Computed values

Crystal & System & Theory & Remark & Mean initial-state 1s binding energy of the 15 Zn atoms bound to 4 O minus that of all Zn atoms [eV] & Mean initial-state 1s binding energy of the 9 Zn atoms bound to 5 O minus that of all Zn atoms [eV] \\
\hline
amorphous InGaZnO4 (cooled at 3 K/ps) & 24 Zn atoms, defect-free, quenched sample 5 & r²SCAN & not checked against measurements; a learned potential made the glass & 0.07 & -0.11 \\